## ordered Si0.5Ge0.5 in P6_3mc
revTPSS results
cell volume per atom: 21.5 Å3/atom

## VSeBr in P2_1/m, at 6 GPa
rVV10 results
remark: doubtful: it relaxed to a cell whose proportions differ from the given one's by over 8%
cell volume per atom: 19.6 Å3/atom

## CdCo2P2 in I4/mmm
HSE06 results
cell volume per atom: 12.9 Å3/atom

## Ag2Cu3 in R-3m
r2SCAN results
cell volume per atom: 14.9 Å3/atom